According to LDA, SrB2PtO6 [R-3, no. 148] (under biaxial strain of -2.4% in the (0001) plane) has an electron effective mass of 2.34 electron masses.

According to MGGAC, AuBiO2 [C2/m, no. 12] has an electron effective mass of 0.30 electron masses.

According to HSEsol, SrCuOF [P4/nmm, no. 129] has an electron effective mass of 0.49 electron masses.

According to r2SCAN+rVV10, C10H10FeN4O10 [P-1, no. 2] (remark: doubtful) has an electron effective mass of 5.28 electron masses.

At the rVV10 level, C4H12F4O2Se2Sn2 [P-1, no. 2] (under 1 GPa) shows an electron effective mass of 1.31 electron masses.

At the SG4 level, La3Y2LuO9 [P3m1, no. 156] ((10-10) biaxial strain, ε∥ = -2.25%, ε⊥ = 0) shows an electron effective mass of 1.90 electron masses.

According to HSE06, ordered In0.25Al0.75As0.5P0.5 [P3m1, no. 156] (uniaxial strain ε = -0.5% along [11-20]) (remark: doubtful) has an electron effective mass of 0.35 electron masses.

According to PBEsol, Ba2SrP2O8 [R-3m, no. 166] has an electron effective mass of 0.85 electron masses.

At the r2SCAN level, MnZnGa4O8 [F-43m] shows an electron effective mass of 0.25 electron masses.

According to r2SCAN, KYIn2Cl6 [R3] (+1.5% shear strain between [1-100] and [0001]) (remark: doubtful) has an electron effective mass of 0.98 electron masses.

At the HSE06 level, Li2SiSO6 [R3, no. 146] shows an electron effective mass of 0.88 electron masses.

At the r2SCAN level, ZnSnAsP [I212121, no. 24] (uniaxial strain ε = +1.2% along [100]) shows an electron effective mass of 0.06 electron masses.

At the rev-vdW-DF2 level, Ba3SrGe2O6 [P-3m1] (+2% biaxial strain in the (10-10) plane, other dimensions held) (remark: doubtful) shows an electron effective mass of 0.76 electron masses.

According to PBEsol, ScAgSn2Se4 [P1] (remark: doubtful: the gap is so narrow that the bands may be inverted) has an electron effective mass of 0.75 electron masses.

According to r2SCAN, ordered Hg0.4Cd0.6S0.6Se0.4 [Imm2, no. 44] has an electron effective mass of 0.06 electron masses.

At the HSE06 level, hexagonal yttria [P-3m1, no. 164] (uniaxial strain ε = -3% along [11-20]) shows an electron effective mass of 0.78 electron masses.

According to PBEsol, Cs3RhF6 [C2/m, no. 12] (uniaxial strain ε = +1% along [010]) (remark: doubtful) has an electron effective mass of 2.14 electron masses.

According to PBEsol, CaPb2Te2Se [Immm, no. 71] has an electron effective mass of 0.18 electron masses.

According to r2SCAN, potassium hypomanganate [I-42m, no. 121] has an electron effective mass of 2.57 electron masses.

According to r2SCAN, CsLaO2 [R-3m] has an electron effective mass of 0.52 electron masses.

At the r2SCAN+rVV10 level, lead(II) sulfide [P63mc, no. 186] ((0001) biaxial strain, ε∥ = +2%, ε⊥ = 0) shows an electron effective mass of 0.23 electron masses. In experiments on PbS (Fm-3m), the electron mass is 0.16 m_e (300 K, n-type, 1-17e17 cm-3, apparent Faraday mass assuming spherical energy surfaces, Faraday rotation).

According to TASK, C8O4S2 [Pca21, no. 29] has an electron effective mass of 5.35 electron masses.

According to LDA, chalcopyrite CuGaS2 [I-42d] has an electron effective mass of 0.12 electron masses. Experiment gives it an electron mass of 0.13 m_e (phase-shift-difference).

At the HLE16 level, zircon-type lutetium orthovanadate [I41/amd, no. 141] (uniaxial strain ε = +1% along [110]) shows an electron effective mass of 1.63 electron masses.